DFT results

clean rutile TiO2 (110) surface, ordered monolayer of the thiol C11H24OS (R-SH → RS* + H*, R = 11-hydroxyundecyl, H* on a surface anion), 2.61 molecules/nm², 1 per cell by rev-vdW-DF2 (remark: this kind of calculation missed its lab check; sensitive to the slab's thickness; such changes were mostly too negative) → coating-induced vacuum level shift without band bending -1.36 eV
bcc Mo Σ9 (114)[1-10] symmetric tilt grain boundary, Ti diffusion by DFT-r2SCAN (remark: this method missed its lab check) → energy difference between substitutional Ti and the most stable state of Ti there 0.00 eV, energy difference between the substitutional Ti–vacancy pair on Mo sites and the most stable state of Ti there 1.53 eV, excess energy of interstitial or interstitialcy Ti over the most favorable Ti state there 1.49 eV
amorphous InZnO_x (In/Zn = 1/1), Zn atom (bonded to 3 O and 1 H; to 4 O without the defect; 1.64 Å from the defect) at interstitial H (charge -1; as H on metal; nearest metals Zn at 1.6 Å, Zn at 1.6 Å, In at 2.9 Å, In at 2.9 Å and In at 3.2 Å) by HSE06 on r2SCAN geometries (remark: such values missed their lab check; a learned potential made the glass; usually not the lowest form at this charge; includes a lasting rearrangement of the glass; the sign means little, as η is near 1) → ⁶⁷Zn quadrupolar coupling constant C_Q 13.1 MHz
a-InGaZnO (In:Ga:Zn = 10:1:1), O atom (of a hydroxyl; neighbours In at 2.20 Å (which has 4 O), Zn at 2.30 Å (5 O), In at 2.37 Å (6 O); H at 0.976 Å; 0.98 Å from the defect) at interstitial H (charge -1; as a hydroxyl; nearest metals Ga at 2.7 Å, Zn at 2.7 Å, In at 2.8 Å, In at 3.0 Å and In at 3.2 Å) by DFT-r2SCAN (remark: such values missed their lab check; a learned potential made the glass; it may ionize in a larger cell; metals trap two of the electrons, and in HSE06 such forms are almost never as stable as charge +1; includes a lasting rearrangement of the glass) → ¹⁷O C_Q -5.83 MHz, electric field gradient asymmetry parameter 0.45